Calculated properties

Task: estimate the r2SCANh result for Ba2TlTaO6 (barium thallium tantalum oxide) (Fm-3m, No. 225) (+1.6% [001] uniaxial strain).
Answer: calculated smallest direct gap 3.949 eV, energy relative to the unstrained cell 1.871 meV/atom and uniaxial stress, positive in tension 2.668 GPa

Task: estimate the hybrid DFT (HSE06) result for InVAsF6 (P3, No. 143) (same cell size and shape as VInSbF6) (remark: doubtful: it relaxed to a cell whose proportions differ from the given one's by over 8%).
Answer: calculated band gap 3.25 eV

Task: estimate the r2SCAN+SOC result for NbZrTa2Ge2 (niobium zirconium tantalum germanide) (I4mm, No. 107).
Answer: formation energy -0.56 eV/atom

Q: What does DFT (LDA) give for CuAu-ordered Al0.5Ga0.5N (P-4m2, No. 115) (remark: doubtful: it includes the strain energy of another functional's geometry)?
A: The energy of mixing from AlN and GaN in the F-43m structure is 0.886 meV/atom.

Task: estimate the DFT (LDA) result for Ba2BN2H (R-3m, No. 166).
Answer: calculated smallest direct gap 2.697 eV

Q: What does rVV10 give for InScCl4Br2 (C2, No. 5)?
A: The volume is 28.0 Å³/atom.

Task: estimate the PBEsol+D3(BJ)+U result for Mg2EuAs2 (magnesium europium arsenide) (P-3m1, No. 164) ((0001) in-plane biaxial strain of -1.5%).
Answer: volume 22.6 Å³/atom

Q: What does r2SCAN+D3(BJ)-ATM give for Mo3B4 (molybdenum boride) (Immm, No. 71)?
A: The density of states within about 0.2 eV of the Fermi level is 0.406 states/eV per atom.